DFT results

Formula & Symmetry & System & Theory & Remark & Result \\
\hline
NbNF$_{2}$ & I4cm & - & r2SCAN & - & E$_{form}$ -2.18 eV per atom \\
AlMoO$_{3}$ & R3c & temperature: 300 & r²SCAN+U & without scattering by spins & phonon thermal conductivity κ$_{ph}$ in the direction where it is highest, from the Boltzmann equation with r2SCAN+U at room temperature 14.95 W m-1 K-1; average lattice thermal conductivity of the isotopically pure crystal at room temperature (BTE, r2SCAN+U) 13.97 W m-1 K-1; κ$_{ph}$,a (300 K, r2SCAN+U BTE) 12.94 W m-1 K-1; b-axis lattice thermal conductivity κ$_{l}$ at room temperature from Boltzmann transport theory at the r²SCAN+U level 12.94 W m-1 K-1; κ$_{L}$ along c at room temperature (r2SCAN+U, phonon BTE) 14.95 W m-1 K-1 \\